{"formula": "CuGa3As2Se2", "sg": "P-4m2, #115", "case": "at a pressure of 1.5 GPa", "xc": "DFT-LDA", "lowest optical phonon at the zone centre (negative if imaginary) [cm⁻¹]": 53.20}
{"formula": "K2TeI4", "sg": "I4/mmm, #139", "xc": "BEEF-vdW", "bulk modulus [GPa]": 9}